1. TiPt5P [P4/mmm], +2% biaxial strain in the (001) plane: PBEsol volume per atom 15.2 Å^3/atom
2. Hf6RuTeSe [P-6]: r2SCAN volume per atom 20.1 Å^3/atom
3. Cs3FeO4 [I4/mmm]: LDA (remark: doubtful: it includes the strain energy of another functional's geometry) formation energy from the elements -1.56 eV atom⁻¹
4. BaNiPb2 [Cmcm], +0.5% uniaxial strain along [100]: HSE06 density of states N(E) averaged over approximately EF ± 0.2 eV 0.513 states/eV per atom, E_strained − E_unstrained 0.138 meV atom⁻¹, tension-positive uniaxial stress 0.261 GPa